Nb-Mo compound Nb9Mo7 in Pm-3m, Hf_Nb (next to 7 Mo and 1 Nb), 1 of 18 replaced; MACE-MPA-0 (machine-learned potential); energy of substitution 0.30 eV
MgAu6Zn5 in Immm, (001) surface, 6.6 Å film; BEEF-vdW (remark: doubtful: it includes the strain energy of another functional's geometry); surface energy γ 0.68 J m-2
Hg3STe2 in I-4m2; PET-OMat-S (machine-learned potential); cell volume per atom 33.4 A^3/atom
Ta-Mo compound TaMo8 in I4/mmm, (100)-oriented surface, film thickness 9.4 Å; r2SCAN+SOC (remark: doubtful); average DOS within approximately ±0.2 eV of the Fermi level 0.917 states/eV per atom
La-Ni-Pd-Au compound La2Ni3Pd2Au2 in Fmm2; HSE12s; average DOS within approximately ±0.4 eV of the Fermi level 0.317 states/eV per atom
Co-Pt-Pd compound Co3PtPd2 in C2/m, (100)-oriented surface, film thickness 21.9 Å; DFT-PBEsol; average DOS within approximately ±0.2 eV of the Fermi level 1.099 states/eV per atom; spin polarization near EF -68.90 %; maximum local spin moment 1.992 μ_B
La2IrRh2Hg in C2/m; HSE12s; theoretical bandgap 0.00 eV
Bi3AsSe3 in P21/m; r2SCAN+D4; harmonic average of the effective mass of holes over crystal directions 0.269 m0
Mg-Zr-Pd compound MgZrPd in P31m, V_Pd^0 (9-fold site), 27-atom supercell, elemental reference states; DFT (r2SCAN); energy of formation 2.91 eV
magnesium zirconium nitride MgZr3N in Pmmm, B_i^0, 30 atoms per supercell; hybrid DFT (HSE06); average DOS within approximately ±0.4 eV of the Fermi level 0.383 states/eV per atom
Cu-Ag-Al compound Cu2Ag3Al4 in Fmm2; PET-OMat-S (machine-learned potential); enthalpy of formation -0.06 eV atom⁻¹
magnesium sulfide MgS in Pmmn, V_Mg^0 (site 2 of 2), 72 atoms per supercell; DFT (r2SCAN); total magnetic moment per cell 2 μ_B; maximum local spin moment 0.390 μ_B
copper zinc titanium sulfide Cu2ZnTiS4 in Pmn21; hybrid DFT (HSE06); theoretical bandgap 1.99 eV
In4GaTe4Se in Imm2; PET-OMAD-S (machine-learned potential); lowest optical phonon frequency at Γ (imaginary shown as negative) 20.00 1/cm
barium silver zinc germanide Ba2AgZn4Ge3 in P-4m2, V_Zn^0 (site 1 of 3), 40-atom supercell, elemental reference states; DFT (r2SCAN); energy of formation 0.97 eV
scandium telluride ScTe3 in Cmcm, two-dimensional (2D) nanosheet, layer count 1; DFT (r2SCAN); workfunction 4.72 eV
MgHfSb in P4/nmm, (001) surface, 22.0 Å film; DFT (LDA); workfunction 3.75 eV
Ca-Cu-Zn-Al compound CaCuZnAl in R3m; BLYP (remark: doubtful: it includes the strain energy of another functional's geometry); enthalpy of formation -0.34 eV atom⁻¹
TlC4O2F2 in P-1, P_O (site 2 of 2), 12.5% P substitution; DFT (r2SCAN); total magnetic moment per cell 1 μ_B; maximum local spin moment 0.320 μ_B
Pt-Ni-Cu-Al compound PtNi2CuAl4 in Pmmm, Al_Cu^0, 32-atom supercell, elemental reference states; hybrid DFT (HSE06) (remark: doubtful: it includes the strain energy of another functional's geometry); energy of formation 0.78 eV
Ag3NO3Se in R3c, P_N, 1 of 4 replaced; DFT (r2SCAN); energy of substitution -1.21 eV
SnGe3 in C2/m, neutral Ge vacancy (site 3 of 6), 32-atom cell; DFT (r2SCAN); average nearest-neighbor outward relaxation at the defect site -0.311 Å; maximum host-atom displacement 0.521 Å
(11-20)-oriented HfZrAsP surface in P-6m2, film thickness 9.2 Å; hybrid DFT (HSE06); average DOS within approximately ±0.2 eV of the Fermi level 0.323 states/eV per atom
Co-Ir-Cu-Al compound Co5IrCu2Al6 in Pm; DFT-PBEsol; cell volume per atom 12.6 A^3/atom